Computed values

When InGa3Al2N6 (P3m1) is calculated with PET-OMAD-S (machine-learned potential), the K0 is 174 GPa.
We ran DFT (PBEsol) on LiPF4 (P-43m) and found that its minimum optical phonon frequency ω_min at the Γ point (imaginary modes negative) is -229.9 cm⁻¹, its direction-averaged optical dielectric constant is 2.490, its directionally averaged long-wavelength refractive index is 1.578 and its ne − no is 0.000.